Simulation summary

PBE run on La2 Li2 O10 Ti3 [I4/mmm, No. 139], under 16 GPa pressure finished: calculated smallest direct gap = 1.994 eV; vs observed: La2 Li2 O10 Ti3 (I4/mmm) at ambient pressure: band gap = 3.64 eV (powder)
LAK run on ordered In₀.₅Ga₀.₅As [P3m1, No. 156], biaxially strained by -3% in the (101̄0) plane, cell otherwise fixed finished: calculated smallest direct gap = 0.407 eV; vs observed: unstrained In0.5Ga0.5As (alloy, F-43m): band gap = 0.75 eV